First-principles data

orthorhombic Nb₃V₃C₄ (space group #38); PBEsol; density of states N(E) averaged over approximately EF ± 0.4 eV 0.522 states/eV per atom; VRH shear modulus G 141.9 GPa; Young's modulus E in the Hill approximation 363.7 GPa; highest Gamma-point phonon wavenumber of the calculated cell 621.0 cm-1; mixing energy relative to Nb₃C₂ and V₃C₂ in the P4/mbm structure 149.8 meV/atom; Hill-averaged Poisson ratio 0.281
Hf₃Zn₂In, film with its surfaces parallel to the (101) planes, ~12 Å slab cut parallel to {301} of the tetragonal parent structure, with Ag occupying the outermost Zn sites; HSEsol; vacuum work function 4.0 eV
MgCoAs (space group Pnma), (110) surface, 5.0 Å film; PBEsol; total magnetic moment per atom 0.2 Bohr magnetons per atom
trigonal La₃IrIn₃Sn₂ (space group #157); HSE06; density of states N(E) averaged over approximately EF ± 0.4 eV 0.268 states/eV per atom
orthorhombic HfNb₂Sb (space group #63); r2SCAN+SOC; density of states N(E) averaged over approximately EF ± 0.4 eV 0.656 states/eV per atom
tetragonal ordered GaP₀.₇₅Sb₀.₂₅ (space group #121), neutral Sb-site vacancy (V_Sb), 32-atom simulation cell; AM05; highest spin magnetic moment among all atomic sites 0.071 μ_B
Rb2TeO2F4 (space group C2/m), (110) surface, 20.7 Å film; r2SCAN+D4; calculated minimum direct band gap 3.915 eV
tetragonal Y₄SiGeS₂(1 0 0) surface (space group #119), 14.1 Å thick layer; r²SCAN; density of states N(E) averaged over approximately EF ± 0.2 eV 0.178 states/eV per atom